Simulation summary

| Compound | Symmetry | Case | Method | Result | expt. |
|---|---|---|---|---|---|
| Sn4Se5S3 | Cm | sheet, 1 layer | SCAN | calculated direct gap E_g,dir 1.088 eV | - |
| ordered Ga0.2Al0.8P(11-20) | R3m | 5.8 Å film | HSE03 | calculated direct gap E_g,dir 0.924 eV | - |
| zirconium(001) | Fm-3m | 4.5 Å film | WC | E_vac − E_F 4.03 eV | Zr (P63/mmc): work function 4.21 eV (polycrystal, thermionic) |
| ordered Mg0.5Zn0.5Se | R3m | - | PBEsol | electron effective mass m* 0.13 m0 | - |